DFT results

Within HSE06 + transition-state theory with a kT/h prefactor, a Si dangling bond (backed by three Si, a centre of the Pb family) near the interface of structural model 2 of the Si(001)/SiO2 interface (1.2 Å into the Si from interface 2, total charge 0, reaction: Si-H + HF → Si-F + H2) (remark: one path at one site in one model; more than one step, with one saddle converged; not checked against measurements) is found to have a log10 of the zero-point-corrected forward rate per second (at 125 °C) of -6.6 and a log10 of the zero-point-corrected forward rate per second (at 400 °C) of 1.6.
Within HISS + transition-state theory with a kT/h prefactor, a Si dangling bond back-bonded to three C atoms near the SiO2/4H-SiC(11-20) interface (0.8 Å into the 4H-SiC from interface 2, total charge +1, reaction: Si-H + H on an anion → bare Si + H2) (remark: one path at one site in one model; the H2 is bound to the site; the same calculation in HSE06 missed its lab check) is found to have a log10 of the zero-point-corrected forward rate per second (at 125 °C) of 0.0, a log10 of the zero-point-corrected forward rate per second (at 400 °C) of 5.5, a log10 of the zero-point-corrected reverse rate per second (at 125 °C) of 10.7 and a log10 of the zero-point-corrected reverse rate per second (at 400 °C) of 11.8.
Within r2SCAN+rVV10 + transition-state theory with a kT/h prefactor, an O vacancy near the interface of SiO2 on Si0.75Ge0.25(001) strained to Si (0.9 Å into the Si0.75Ge0.25 from interface 1, total charge 0, reaction: Si-Si + H2 → Si-H + H-Si) (remark: one path at one site in one model; the reactants have a lower arrangement; not checked against measurements) is found to have a log10 of the zero-point-corrected forward rate per second (at 125 °C) of -4.8 and a log10 of the zero-point-corrected forward rate per second (at 400 °C) of 2.7.